Ni(ClO4)2 in R-3 | rev-vdW-DF2 | volume 13 A^3/atom
(01-12)-oriented delafossite AlAgO2 surface in R-3m | r2SCAN+rVV10 | surface energy σ 1.2 J m-2
normal spinel SnMg2O4 | r2SCAN meta-GGA | theoretical Eg 2.7 eV
CdNa2SiS4 in Pmn2_1, no spin | r2SCANh | theoretical direct gap Eg^dir 3.22 eV | D_calc 2.69 g/cm^3
zircon-type VGdO4, ion: H, by: interstitial, directions: 1 | r2SCAN (on a learned potential's structures, which DFT didn't relax again where its forces were small, with any size correction from that potential's own relaxations) | interstitial H migration barrier along the lowest-energy path 0.38 eV
Ni3Hf3Sb4 in I-43d | HSE06+D3 | total magnetic moment per atom 0.0 Bohr magnetons per atom
ZrMgN2 in I4_1/amd | HSE06 hybrid DFT | theoretical direct gap Eg^dir 1.58 eV
TiCrLiO4 in Imma | r2SCAN meta-GGA | total magnetic moment per atom 0.0 Bohr magnetons per atom
CrTe5 in P2/m, scheme: MBD-FI, parts: layers | HSE06 without dispersion (on r2SCAN+rVV10's structures) | exfoliation energy (HSE06, no vdW correction) 2.5 meV Å⁻²
(210)-oriented BiPtPr surface in F-43m | r2SCAN+rVV10 | surface energy σ 1.3 J m-2
CdHg2MgS4 in I-42m | HSE06 hybrid DFT | theoretical direct gap Eg^dir 1.73 eV | theoretical energy gap including spin-orbit interaction 1.72 eV
dehydroxylated pyrophyllite (Al2Si4O11), Sb on the Si site (Sb_Si) | the study of a defect (r2SCAN+rVV10, against HSE06's band edges, with one trapped carrier's self-interaction removed) | mid-gap defect formation energy in the most favourable chemical-potential limit 1.99 eV
(100)-oriented GaTi5Sb2 surface in I4/mcm | r2SCAN meta-GGA | surface energy σ 1.6 J m-2
GaCu2BSe4 in I-4 | r2SCAN+rVV10 | volume 19 A^3/atom
HgAg2SiTe4 in I-42m, interstitial Co atom (Co_i) | r2SCAN, against HSE06's band edges | donor ionization energy 0.08 eV | depth ΔE of the deepest defect level from the closer of Ec and Ev 0.23 eV
Zr16Mg8N23S in Pm, no spin | r2SCAN meta-GGA | D_calc 5.89 g/cm^3 | E_coh 6.25 eV/atom | electronic density of states at the Fermi level N(EF) 0.189 per eV per atom